CrPO5 (P4/n) was studied in DFT-HSE06 (remark: doubtful: it includes the strain energy of another functional's geometry), where its formation enthalpy equals -1.93 eV/atom. A neutral As interstitial in La2Ir4InAs3 (P-4m2) (30-atom cell) was studied in optPBE-vdW, where its density of states within about 0.4 eV of the Fermi energy equals 0.565 states/eV per atom. As₂BiSbSr₄Zn₂ (Cm) was studied in DFT-r2SCAN, where its volume per atom equals 30.7 A^3/atom. Within DFT-PBEsol, a neutral F vacancy in HfAsO4F (C2/m) (28-atom cell) is found to have a net μ_spin per cell of 1 Bohr magnetons and a max. atomic spin moment m_s of 0.175 Bohr magnetons. Within DFT-HSE06, the Mo₈Ta (110) surface (I4/mmm) (film thickness 6.7 Å) (remark: doubtful: it includes the strain energy of another functional's geometry) is found to have a specific surface energy of 3.41 J m⁻². the BrLiO₂Po (001) surface (P2₁/m) (film thickness 7.2 Å) was studied in r2SCAN+D3(BJ)-ATM, where its calculated minimum vertical band gap equals 2.120 eV. Na_Ag in Ag₂InSnTe₄ (I4̄2m) (site fraction 1/8) was studied in DFT-PBEsol, where its density of states within about 0.4 eV of the Fermi energy equals 0.274 states/eV per atom. Within DFT-r2SCAN, Ag₂Al₂STe₃ (C2) is found to have a direction-averaged hole mass m_h (harmonic mean) of 0.351 m₀, an isotropic shear modulus μ (Hill approximation) of 18.10 GPa, a Hill Young's modulus E_H of 48.49 GPa, a VRH Poisson's ratio of 0.340, a polycrystalline longitudinal sound velocity of 3.834 km s⁻¹ and a v_t (polycrystal) of 1.889 km s⁻¹.